Simulation summary

Within TASK, N on O's site with added H near the interface of amorphous SiO2 on amorphous InGaZnO4 (3.0 Å into the amorphous InGaZnO4 from interface 1) (remark: one site in one model; the passivant doesn't stay bonded at the defect; includes a wider rearrangement of the stack; an unsure charge correction; the same calculation in HSE06 missed its lab check) is found to have a thermodynamic transition level ε(+6/0) relative to the valence band maximum of amorphous InGaZnO4 of 1.32 eV.
N_O point defect close to the interface of amorphous Al2O3 on amorphous InGaZnO4 (2.6 Å into the amorphous Al2O3 from interface 2, at a site bonded to 2 Al) was studied in DFT-HSE06 (remark: one site in one model; includes a wider rearrangement of the stack; not converged with the cell's size; an unsure charge correction; its depth differs with its charge; this method missed its lab check), where its thermodynamic transition level ε(+5/+4) relative to the valence band maximum of amorphous InGaZnO4 equals 1.05 eV, its energy from the +5/+4 transition level up to the amorphous InGaZnO4 CBM equals 1.57 eV, its thermodynamic transition level ε(+5/+4) relative to the valence band maximum of amorphous Al2O3 equals 0.83 eV, its energy from the +5/+4 transition level up to the amorphous Al2O3 CBM equals 4.61 eV, its thermodynamic transition level ε(+4/+1) relative to the valence band maximum of amorphous InGaZnO4 equals 1.58 eV and its energy from the +4/+1 transition level up to the amorphous InGaZnO4 CBM equals 1.05 eV.